Calculated properties

crystal & space group & system & functional & remark & result & measured \\
\hline
ordered Hf0.5Zr0.25Ti0.25Se2 & C2/m & - & BEEF-vdW & doubtful: it includes the strain energy of another functional's geometry & formation energy -1.24 eV atom⁻¹ & - \\
cubic LaTiO3 & Pm-3m & at 16 GPa & mBEEF & - & calculated band gap 0.00 eV & LaTiO3 (orthorhombic perovskite, Pnma) at ambient pressure: band gap = 0.2 eV (Mott gap) \\
BaAl4Se7 & C2/c & - & r2SCAN & - & calculated band gap 2.32 eV & - \\
Ti3TaC3 & Cmcm & under biaxial strain of +1.6% in the (010) plane, other dimensions fixed & HSE06 & - & density of states N(E) averaged over approximately E_F ± 0.4 eV 0.292 states/eV per atom; strain energy 10.76 meV/atom; average of the two in-plane principal stresses (tension taken as positive) 8.945 GPa & - \\
PbBiAsO5 & P-1 & - & r2SCAN & - & harmonic mean of the directional hole effective masses 2.349 m₀; VRH shear modulus G 23.01 GPa; VRH-averaged elastic modulus E 56.37 GPa; Poisson's ratio from the Hill-averaged bulk and shear moduli 0.225; v_L (polycrystal) 2.971 km s⁻¹ & - \\
Ti3MoPb2 & Cmmm & - & r2SCAN-L & - & density of states N(E) averaged over approximately E_F ± 0.2 eV 0.844 states/eV per atom & - \\
PdRu6Sn4 & P3m1 & at 9 GPa & PBEsol & - & volumetric strain -4.119 % & - \\
Nb2Cr3Mo4 & P-3m1 & - & HISS & - & calculated band gap 0.00 eV & - \\
Tl2CuCl2Br2 & I4/mmm & under biaxial strain of +2% in the (110) plane, other dimensions fixed & PBEsol+DMFT & - & largest screened d-shell local moment in the paramagnetic phase 0.020 μB; maximum instantaneous local moment of a d shell 0.215 μB; mass enhancement m*/m 1.001 & - \\
CrCu4 & P-1 & - & PBEsol & not the ground state & net spin moment 0.00 μB/atom & - \\
Mg3Ag4Al & I4/mmm & - & PET-MAD-S 1.6 (machine-learned potential) & - & lowest Γ-point phonon frequency excluding acoustic modes (imaginary reported as negative) 63.04 cm⁻¹ & - \\
EuAuZn2Ge & I4mm & - & PET-OMat-S (machine-learned potential) & - & V/N 20.4 Å^3/atom & - \\
chrome carbide (Cr3C2) & Cmcm & uniaxial strain ε = -1.2% along [010] & r2SCAN & - & calculated band gap 0.00 eV & unstrained Cr3C2 (Pnma): band gap = 0 eV (metallic, no gap) \\
YRh4Si6 & I-42m & - & vdW-DF-cx & - & density of states N(E) averaged over approximately E_F ± 0.4 eV 0.313 states/eV per atom & - \\
Cd6Au & R-3 & - & SevenNet-l3i5 (machine-learned potential) & without LO-TO splitting & highest phonon wavenumber at q = 0 (without LO–TO splitting) 133 cm⁻¹ & - \\
Hg3HfSe2Br6 & P21/c & - & PBEsol & - & V/N 29.6 Å^3/atom & - \\
Co2AgSn4 & R-3m & - & HSE06 & - & B_0 95 GPa & - \\
NiSe2 & Pa-3 & - & PBEsol & - & density of states N(E) averaged over approximately E_F ± 0.4 eV 0.599 states/eV per atom; VRH shear modulus G 49.01 GPa; VRH-averaged elastic modulus E 128.0 GPa; elastic constant C11 181.2 GPa; elastic constant C12 74.49 GPa; elastic constant C44 46.31 GPa & - \\
CaCoNiGe2 & I-4m2 & -3% biaxial strain in the (001) plane, other dimensions held & LDA & - & calculated band gap 0.00 eV & - \\
TaMo2S2Se4 & P3m1 & - & rev-vdW-DF2 & - & formation energy -0.85 eV atom⁻¹ & - \\
BaMg2Au2 & I4/mmm & - & r2SCAN & - & V/N 25.2 Å^3/atom & - \\
ordered Mg0.4Cd0.6S0.6Te0.4 & R3m & - & HSE06 & - & calculated band gap 1.03 eV & - \\
NbGeO4 & I-4 & using the VGeO4 cell parameters & PBEsol+DMFT & - & largest screened d-shell local moment in the paramagnetic phase 0.718 μB; maximum instantaneous local moment of a d shell 1.482 μB & - \\
CdBr3 & C2 & - & r2SCAN & doubtful: it relaxed to a cell whose proportions differ from the given one's by over 8% & calculated band gap 2.48 eV & - \\
boron monosulfide (BS) & P-3m1 & - & rev-vdW-DF2 & - & V/N 13.7 Å^3/atom & - \\
CaLaAuSSe2 & Cmcm & at p = 4 GPa & PET-OMat-S (machine-learned potential) & - & V/N 23.5 Å^3/atom & - \\
PdPt6 & C2/m & - & r2SCAN & - & mean distance d_avg of the 12 nearest atoms from the Pt site 2.785 Å & - \\
V3SnO8 & P2 & - & rSCAN & - & net spin moment 0.25 μB/atom & - \\
Cr2Fe5Ni & I4/mmm & - & PET-OMat-S (machine-learned potential) & - & formation energy 0.04 eV atom⁻¹ & - \\
Ag3CuSe2 & R32 & -0.5% equibiaxial strain in (11-20) & r2SCAN & - & strain energy 0.282 meV/atom; average of the two in-plane principal stresses (tension taken as positive) -0.432 GPa & - \\
Sr2InBi5 & Cmmm & - & HSE03 & - & density of states N(E) averaged over approximately E_F ± 0.2 eV 0.442 states/eV per atom; energy per atom referenced to the I4/mmm structure 6.45 meV/atom & - \\
Ta4Re & I4/m & - & r2SCAN & - & density of states N(E) averaged over approximately E_F ± 0.2 eV 0.767 states/eV per atom & - \\